Calculated properties

## Hf6PdIn2 (space group P-62m), neutral Hf vacancy (13-fold site), 27-atom cell, from the pure elements
DFT-r2SCAN results
formation energy: 2.3 eV

## Zr<sub>6</sub>N<sub>2</sub>O (space group Pnnm), neutral O monovacancy, supercell size: 36 atoms, reference: pure elements
r2SCAN+D3(BJ)-ATM results
remark: doubtful: it includes the strain energy of another functional's geometry
formation energy: 5.8 eV

## Zn<sub>2</sub>TiO<sub>4</sub> (space group Fd-3m), neutral Ti-on-Zn antisite, supercell size: 28 atoms, reference: pure elements
MS-B86bl results
remark: doubtful: it includes the strain energy of another functional's geometry
formation energy: -1.8 eV

## Ga<sub>3</sub>Al<sub>3</sub>NAs<sub>5</sub> (space group Pm), neutral As monovacancy (site 4 of 5), supercell size: 24 atoms, reference: pure elements
r2SCAN+SOC results
remark: doubtful: it includes the strain energy of another functional's geometry
formation energy: 3.2 eV

## TaNbMo2S8 (space group Pmm2), neutral S interstitial, 24-atom cell, from the pure elements
rVV10 results
formation energy: 2.0 eV

## Co<sub>4</sub>InSe<sub>8</sub> (space group F-43m), neutral In-on-Co antisite, supercell size: 26 atoms, reference: pure elements
DFT-PBEsol results
formation energy: 0.3 eV

## HfNbTi<sub>3</sub>C<sub>5</sub> (space group I4mm), neutral Ti monovacancy (site 2 of 3), supercell size: 50 atoms, reference: pure elements
DFT-r2SCAN results
remark: doubtful: the cell's symmetry or starting geometry may have kept it from a lower structure
formation energy: 8.7 eV

## TaNbW<sub>6</sub> (space group P4/mmm), neutral Nb-on-Ta antisite, supercell size: 32 atoms, reference: pure elements
DFT-PBEsol results
formation energy: 0.1 eV

## Ba<sub>2</sub>Pt<sub>3</sub>CuGe<sub>4</sub> (space group P-4m2), neutral Ge-on-Pt antisite (5-fold site), supercell size: 30 atoms, reference: pure elements
DFT-r2SCAN results
formation energy: 1.0 eV

## AuTi$_3$N (space group Pm-3m), V$_{\mathrm{N}}^{×}$, 35-atom cell, from the pure elements
DFT-r2SCAN results
formation energy: 4.7 eV

## Cd4Zn2S5Te (space group P3m1), neutral Cd-on-Zn antisite (next to 4 S), 36-atom cell, from the pure elements
DFT-r2SCAN results
formation energy: 0.0 eV

## TiTaC (space group R3m), neutral Ti-on-Ta antisite (site 1 of 2), supercell size: 24 atoms, reference: pure elements
DFT-PBEsol results
formation energy: -0.3 eV

## LaPd<sub>2</sub>O<sub>4</sub> (space group I4<sub>1</sub>/a), neutral La monovacancy, supercell size: 28 atoms, reference: pure elements
MACE-MPA-0 (machine-learned potential) results
formation energy: 11.2 eV

## In<sub>3</sub>GaAl<sub>4</sub>N<sub>8</sub> (space group Pm), neutral Al monovacancy (site 3 of 4), supercell size: 32 atoms, reference: pure elements
DFT-PBEsol results
formation energy: 9.2 eV

## KV<sub>3</sub>Sb<sub>5</sub> (space group P6/mmm), neutral Sb monovacancy (3-fold site), supercell size: 27 atoms, reference: pure elements
DFT-r2SCAN results
formation energy: 0.8 eV

## MgTaPd6 (space group P4/mmm), neutral Pd vacancy (next to 4 Mg and 8 Pd), 32-atom cell, from the pure elements
DFT-HSE06 results
remark: doubtful: it includes the strain energy of another functional's geometry
formation energy: 1.9 eV

## ZnNbF<sub>6</sub> (space group P312), neutral native Nb interstitial, supercell size: 24 atoms, reference: pure elements
MACE-MPA-0 (machine-learned potential) results
formation energy: 2.2 eV

## La<sub>6</sub>RhSn<sub>2</sub> (space group P31m), neutral H at an interstitial site, supercell size: 27 atoms, reference: pure elements
optPBE-vdW results
remark: doubtful: it includes the strain energy of another functional's geometry
formation energy: -0.8 eV

## Al$_2$GaInN$_4$ (space group I$\bar{4}$), neutral In antisite on the Ga site, 32-atom cell, from the pure elements
DFT-PBEsol results
formation energy: 1.4 eV

## Bi<sub>2</sub>WO<sub>6</sub> (space group P4<sub>2</sub>/mnm), neutral Bi monovacancy, supercell size: 36 atoms, reference: pure elements
DFT-PBEsol results
formation energy: 4.6 eV

## Ge<sub>3</sub>Sb<sub>2</sub>Se<sub>3</sub>Te<sub>3</sub> (space group P1), neutral Te monovacancy (next to 6 Sb), supercell size: 33 atoms, reference: pure elements
rVV10 results
formation energy: 1.1 eV

## TaCo6Al5 (space group Cmmm), neutral Al vacancy (site 3 of 3), 36-atom cell, from the pure elements
GAM results
remark: doubtful: it includes the strain energy of another functional's geometry
formation energy: 4.0 eV

## La<sub>2</sub>Au<sub>3</sub>Cu (space group Pmm2), neutral Cu-on-Au antisite (next to 3 Au), supercell size: 24 atoms, reference: pure elements
PET-MAD-S 1.6 (machine-learned potential) results
formation energy: 0.9 eV

## Ti2VPd9 (space group P4/mmm), neutral Pd vacancy (site 1 of 4), 48-atom cell, from the pure elements
DFT-PBEsol results
formation energy: 2.3 eV